HSE06 hybrid DFT gives a hydrogen interstitial in alpha-quartz germanium dioxide (spin state with total moment 1 μB for defect charge 0 and 0 μB for defect charge -1) (remark: one charge is never the lowest (negative U); such values missed their lab check) a ΔE_rel at q = 0, initial geometry q = -1 of 2.62 eV and a ΔE_rel at q = -1, initial geometry q = 0 of 1.72 eV.